formula  system  functional  remark  ¹¹⁵In quadrupolar coupling constant C_Q [MHz]  asymmetry ηQ of the quadrupole coupling tensor
low-density amorphous InGaZnO₄ (4.75 g/cm³)  In atom (with a share of the trapped electrons; neighbours O at 2.09, 2.11, 2.22 and 2.33 Å; nearest metal In at 2.86 Å; 2.14 Å from the defect) at an O vacancy (charge 0; the missing O was bonded to 3 In; nearest metals In at 1.9 Å, In at 2.1 Å, In at 2.4 Å, Ga at 3.3 Å and Ga at 3.6 Å)  DFT (r2SCAN)  such values missed their lab check, which had only other elements; a learned potential made the glass; the sign means little, as η is near 1  -293  0.99